Simulation summary

YScTe3 (space group No. 148) by r2SCAN+rVV10 -> atomic volume 32.7 Å3/atom